Computed values

Calculations on the vanadium tungsten nitride VW$_{2}$N$_{3}$ (No. 38) ([010]–[100] shear strain: +6.75%) with PET-MAD-S 1.6 (machine-learned potential) yield a strain energy of 19.42 meV per atom and a shear stress component of 9.657 GPa.
With WC, we obtain for the tungsten molybdenum silicide W$_{2}$MoSi$_{6}$ (No. 21) (uniaxial strain ε = -1.5% along [001]) (remark: doubtful: it includes the strain energy of another functional's geometry) a strain energy of 3.641 meV per atom.
Calculations on Cd2ZnS2Se (Imm2) (-1.6% biaxial strain in the (010) plane) with DFT (PBE) yield a strain energy of 4.083 meV per atom and an average in-plane stress (σ$_{xx}$ + σ$_{yy}$)/2 (tensile > 0) of -1.472 GPa.
Calculations on PbGe$_{2}$Se$_{3}$ (No. 164) (biaxially strained by +0.8% in the (0001) plane) with DFT (LDA) yield a strain energy of 0.963 meV per atom and an average in-plane stress (σ$_{xx}$ + σ$_{yy}$)/2 (tensile > 0) of 0.835 GPa.
Calculations on Co3O4 (Fd-3m) (+0.8% biaxial strain in the (111) plane) with PET-OMat-S (machine-learned potential) yield a strain energy of 1.355 meV per atom and an average in-plane stress (σ$_{xx}$ + σ$_{yy}$)/2 (tensile > 0) of 2.782 GPa.
Calculations on HfZr3O8 (P-4m2) (-2.4% uniaxial strain along [001], other dimensions held) with DFT (PBEsol) yield a strain energy of 7.331 meV per atom and a uniaxial stress (tension positive) of -8.807 GPa.
Calculations on TaNbC2 (R-3m) (-1.5% uniaxial strain along [1-100]) with PET-OMAD-S (machine-learned potential) yield a strain energy of 2.480 meV per atom and a uniaxial stress (tension positive) of -4.804 GPa.
Calculations on Cu$_{2}$SSe (No. 156) (biaxially strained by +0.75% in the (0001) plane) with PET-OMat-S (machine-learned potential) yield a strain energy of 1.167 meV per atom and an average in-plane stress (σ$_{xx}$ + σ$_{yy}$)/2 (tensile > 0) of 1.326 GPa.
Calculations on Ge$_{2}$Sb$_{2}$S$_{5}$ (No. 8) (biaxially strained by +2% in the (001) plane, cell otherwise fixed) with MACE-MPA-0 (machine-learned potential) yield a strain energy of 2.642 meV per atom and an average in-plane stress (σ$_{xx}$ + σ$_{yy}$)/2 (tensile > 0) of 0.896 GPa.
Calculations on the indium gallium aluminum arsenide In$_{2}$GaAlAs$_{4}$ (No. 6) (biaxially strained by -1% in the (001) plane) with DFT (PBE) yield a strain energy of 1.962 meV per atom and an average in-plane stress (σ$_{xx}$ + σ$_{yy}$)/2 (tensile > 0) of -1.118 GPa.
With PET-OMat-S (machine-learned potential), we obtain for sodium manganese dioxide (No. 2) (uniaxial strain ε = -0.5% along [001]) a strain energy of 0.149 meV per atom and a uniaxial stress (tension positive) of -0.807 GPa.
With PET-MAD-S 1.6 (machine-learned potential), we obtain for potassium yttrium tetrafluoride (No. 166) (uniaxial strain ε = -3.6% along [11-20]) a strain energy of 5.524 meV per atom and a uniaxial stress (tension positive) of -3.060 GPa.
With PET-OMat-S (machine-learned potential), we obtain for BaTiO3 (C2221) (+1% uniaxial strain along [001]) a strain energy of 0.954 meV per atom and a uniaxial stress (tension positive) of 2.187 GPa.
Calculations on the yttrium scandium nitride Y$_{2}$Sc$_{3}$N$_{5}$ (No. 12) (biaxially strained by +2% in the (100) plane) with DFT (r2SCAN) yield a strain energy of 12.75 meV per atom and an average in-plane stress (σ$_{xx}$ + σ$_{yy}$)/2 (tensile > 0) of 7.949 GPa.
With DFT (LDA), we obtain for CdHgSeTe (No. 156) ([0001]–[11-20] shear strain: +6.75%) a strain energy of 5.136 meV per atom and a shear stress component of 0.792 GPa.
Calculations on ZrTiGeSi$_{3}$ (No. 5) (biaxially strained by -3% in the (001) plane) with PET-OMat-S (machine-learned potential) yield a strain energy of 25.33 meV per atom and an average in-plane stress (σ$_{xx}$ + σ$_{yy}$)/2 (tensile > 0) of -9.007 GPa.
Calculations on the magnesium zinc oxide MgZnO$_{2}$ (No. 115) ([100]–[001] shear strain: +1.8%) with rigid-ion Morse (force field) yield a strain energy of 0.753 meV per atom and a shear stress component of 1.125 GPa.
With DFT (r2SCAN), we obtain for CuIn$_{5}$S$_{4}$Se$_{4}$ (No. 35) (uniaxial strain ε = -3% along [010]) a strain energy of 4.153 meV per atom and a uniaxial stress (tension positive) of -1.658 GPa.
Calculations on the titanium tungsten arsenide TiWAs$_{2}$ (No. 44) (biaxially strained by -1% in the (010) plane) with DFT (PBEsol) yield a strain energy of 2.580 meV per atom and an average in-plane stress (σ$_{xx}$ + σ$_{yy}$)/2 (tensile > 0) of -2.417 GPa.
With PET-OMat-S (machine-learned potential), we obtain for CsCl-type SiRu (No. 221) (biaxially strained by -0.8% in the (001) plane) a strain energy of 2.868 meV per atom and an average in-plane stress (σ$_{xx}$ + σ$_{yy}$)/2 (tensile > 0) of -4.555 GPa.
With DFT (r2SCAN), we obtain for niobium arsenide (No. 109) (uniaxial strain ε = +3% along [100]) a strain energy of 9.163 meV per atom and a uniaxial stress (tension positive) of 5.476 GPa.
With PET-OMat-S (machine-learned potential), we obtain for Cd$_{2}$Zn$_{8}$S$_{8}$TeSe (No. 6) (uniaxially strained by +1.5% along [100], zero transverse strain) a strain energy of 1.479 meV per atom and a uniaxial stress (tension positive) of 1.382 GPa.
With PET-OMAD-S (machine-learned potential), we obtain for a freestanding sheet of Sb$_{2}$STe$_{2}$ (-1.2% in-plane biaxial strain) a strain energy of 1.311 meV per atom and an average in-plane stress (tensile positive) of -0.620 N/m.
Calculations on NiCu$_{7}$ intermetallic (No. 225) (biaxially strained by +2% in the (001) plane, cell otherwise fixed) with DFT (PBEsol) (remark: doubtful) yield a strain energy of 8.916 meV per atom.
Calculations on nickel (biaxially strained by -1.5% in the (111) plane) with MEAM (force field) yield a strain energy of 6.750 meV per atom and an average in-plane stress (σ$_{xx}$ + σ$_{yy}$)/2 (tensile > 0) of -6.880 GPa.
Calculations on tantalum(V) oxide (No. 25) ([100]–[001] shear strain: +3%) with SevenNet-0 (machine-learned potential) (remark: doubtful) yield a strain energy of 2.284 meV per atom and a shear stress component of 2.033 GPa.
With PET-OMat-S (machine-learned potential), we obtain for nickel tantalate (No. 2) (biaxially strained by -2% in the (001) plane) a strain energy of 5.363 meV per atom and an average in-plane stress (σ$_{xx}$ + σ$_{yy}$)/2 (tensile > 0) of -3.371 GPa.
Calculations on the barium manganese cadmium oxide Ba$_{2}$MnCdO$_{4}$ (No. 123) (biaxially strained by -1.2% in the (001) plane) with MACE-MPA-0 (machine-learned potential) yield a strain energy of 1.847 meV per atom and an average in-plane stress (σ$_{xx}$ + σ$_{yy}$)/2 (tensile > 0) of -1.360 GPa.
Calculations on the potassium magnesium antimonide KMgSb (No. 129) (biaxially strained by -1.5% in the (001) plane) with rSCAN yield a strain energy of 2.647 meV per atom and an average in-plane stress (σ$_{xx}$ + σ$_{yy}$)/2 (tensile > 0) of -0.885 GPa.
With DFT (PBE), we obtain for cubic CsPbBr3 (Pm-3m) (+1.5% biaxial strain in the (001) plane, other dimensions held) (remark: doubtful) a strain energy of 2.685 meV per atom.
With PET-OMAD-S+D3(BJ) (machine-learned potential), we obtain for InTe (P63/mmc) (-3.6% biaxial strain in the (0001) plane) a strain energy of 17.85 meV per atom and an average in-plane stress (σ$_{xx}$ + σ$_{yy}$)/2 (tensile > 0) of -2.588 GPa.
With EAM (force field), we obtain for Fe$_{2}$PtNi intermetallic (No. 47) (biaxially strained by +1.6% in the (010) plane) a strain energy of 0.873 meV per atom and an average in-plane stress (σ$_{xx}$ + σ$_{yy}$)/2 (tensile > 0) of 0.511 GPa.